When CaThSb2 (P4/mmm) is calculated with r2SCAN, the enthalpy of formation is -1.17 eV/atom.

When the (111) surface plane of L12 Pt3Ni (Pm-3m) is calculated with r2SCAN, the γ_surf is 1.70 J m-2.